Task: estimate the r²SCAN result for the neutral point defect Nb_Al in TiNbCo5Al (space group P4/mmm) (32 atoms/cell).
Answer: density of states within about 0.4 eV of the Fermi level 0.587 states/eV per atom, spin polarisation near the Fermi level 3.87 %, net spin moment of the cell 9.5 μB and largest spin moment on one atom 1.505 μB

Q: What does r²SCAN give for the point defect Au_Pd (site 1 of 2) in La8PtPd5 (space group I-4) (site fraction 1/10)?
A: The lattice constant a is 9.220 Å, the lattice constant c is 9.171 Å, the mean distance from the doped site to its 4 nearest neighbours is 3.029 Å and the change in volume per atom is 0.585 %.

Q: What does MS0 give for the point defect Ti_Zr in K2NiF4-type Ba2ZrO4 (site fraction 1/5) (remark: doubtful: it includes the strain energy of another functional's geometry)?
A: The substitution energy is 0.76 eV.

Task: estimate the PET-MAD-S 1.6 (machine-learned potential) result for HfTiAsP (space group P-3m1).
Answer: lowest optical phonon at the zone centre (negative if imaginary) 100.5 cm⁻¹

Q: What does GGA-PBEsol give for a (001)-oriented Rh4Pd surface (space group Immm) (film 6.7 angstroms in thickness)?
A: The work function is 4.75 eV.

Q: What does N12 give for the point defect Te_S (next to 2 Sn and 1 Zr) in ZrSn3S4Se4 (space group C2/m) (site fraction 1/8) (remark: doubtful: it includes the strain energy of another functional's geometry)?
A: The substitution energy is 0.58 eV.

Q: What does HSE give for Ag2CdGeSTe3 (space group Ama2)?
A: The computed band gap is 0.46 eV.

Task: estimate the HSE result for a (110)-oriented ordered AlP0.5As0.5 surface (space group I-42d) (film 5.9 angstroms in thickness).
Answer: surface energy 0.96 J/m²

Q: What does rev-vdW-DF2 give for a two-dimensional crystal of TiSnTaS6 (space group Cm) (2-layer stack)?
A: The computed band gap is 0.00 eV.

Q: What does r²SCAN give for a (100) film of KCuO2 (about 9 Å thick)?
A: The ionization potential is 3.78 eV.

Task: estimate the HISS result for a (110)-oriented Rb3BAs2 surface (space group C2/c) (film 13.0 angstroms in thickness) (remark: doubtful: it includes the strain energy of another functional's geometry).
Answer: surface energy 0.21 J/m²

Q: What does optB88-vdW give for a neutral Pt interstitial in La3RhPt2Sn3 (space group P31m) (27-atom cell)?
A: The density of states within about 0.4 eV of the Fermi level is 0.448 states/eV per atom.

Task: estimate the HSE result for the (10-11) surface of Ti2Au2C (space group R-3m) (10.5 Å film).
Answer: work function 3.74 eV

Q: What does GGA-PBEsol give for the (110) surface of Au2CuSn4 (space group C2/m) (3.9 Å film) (remark: doubtful)?
A: The density of states within about 0.2 eV of the Fermi level is 0.540 states/eV per atom.

Task: estimate the SevenNet-l3i5 (machine-learned potential) result for the point defect Cr_Mn in Zr2VMnGe2 (space group P-4m2) (site fraction 1/4).
Answer: substitution energy 0.26 eV

In experiments on undoped Ba2InSbSe5 (orthorhombic), the band gap is 1.92 eV.
Q: What does HSE give for the point defect Br_Se (next to 1 In and 2 Sb) in Ba2InSbSe5 (space group P21) (site fraction 1/20) (remark: doubtful: the cells may differ in a second way, such as a distortion that only some of them made, so their differences needn't come from the stated change)?
A: The computed widest gap near the Fermi level is 1.294 eV and the computed gap between filled and empty levels is 0.000 eV.

Q: What does MACE-MPA-0 (machine-learned potential) give for La3YSc2O6 (space group C2/m)?
A: The bulk modulus is 95 GPa.

Task: estimate the WC result for ordered Cd0.8Hg0.2S (space group Imm2).
Answer: lowest optical phonon at the zone centre (negative if imaginary) 20.74 cm⁻¹

Q: What does PET-OMAD-S (machine-learned potential) give for the neutral point defect Sn_Mg in Mg2RuSn (space group P63/mmc) (pure-element reservoirs, 32-atom supercell)?
A: The formation energy is -0.38 eV.

Q: What does r²SCAN give for a (110)-oriented WNi2Cu surface (space group P4/mmm) (film 7.5 angstroms in thickness)?
A: The density of states within about 0.2 eV of the Fermi level is 0.649 states/eV per atom.

Task: estimate the r²SCAN result for the point defect Ga_Mg in MgCN2 (space group R-3m) (12.5% Ga doping).
Answer: lattice constant a 3.264 Å, lattice constant c 14.16 Å, mean distance from the doped site to its 6 nearest neighbours 2.209 Å and change in volume per atom 0.221 %

Task: estimate the LDA result for AgCu6 (space group Immm).
Answer: density of states within about 0.2 eV of the Fermi level 0.269 states/eV per atom

Task: estimate the PET-OMat-S (machine-learned potential) result for a (110)-oriented Zr4CoAg surface (space group P4/mmm) (film 6.8 angstroms in thickness).
Answer: surface energy 1.50 J/m²

Q: What does LDA give for the point defect O_N (site 4 of 4) in YSc6N7 (space group Immm) (site fraction 1/14) (remark: doubtful: it includes the strain energy of another functional's geometry)?
A: The substitution energy is -3.17 eV.